First-principles data

We ran r2SCAN meta-GGA on BaO₂₄P₆Zr₄ (space group R-3, no. 148) and found that its bulk over shear modulus is 1.32, its longitudinal sound speed is 5.99 km/s, its transverse sound speed is 3.68 km/s, its mean sound speed is 4.06 km/s, its Debye temperature is 490 K and its minimum lattice thermal conductivity is 1.2 W/(m K).

We ran r2SCAN meta-GGA on MnPt6Sb (space group P4/mmm) (remark: metallic, and in good metals electrons carry most of the heat) and found that its bulk over shear modulus is 3.30, its longitudinal sound speed is 4.16 km/s, its transverse sound speed is 1.93 km/s, its mean sound speed is 2.17 km/s, its Debye temperature is 258 K and its minimum lattice thermal conductivity is 0.71 W/(m K).

We ran r2SCAN meta-GGA on BaSiZn (space group P6₃/mmc, no. 194) (remark: metallic, and in good metals electrons carry most of the heat) and found that its bulk over shear modulus is 1.41, its longitudinal sound speed is 4.43 km/s, its transverse sound speed is 2.68 km/s, its mean sound speed is 2.96 km/s, its Debye temperature is 294 K and its minimum lattice thermal conductivity is 0.61 W/(m K).

When Mn₂RhRu (space group P4/mmm, no. 123) is calculated with r2SCAN meta-GGA (remark: metallic, and in good metals electrons carry most of the heat), the bulk over shear modulus is 2.00, the longitudinal sound speed is 5.85 km/s, the transverse sound speed is 3.21 km/s, the mean sound speed is 3.58 km/s, the Debye temperature is 445 K and the minimum lattice thermal conductivity is 1.2 W/(m K).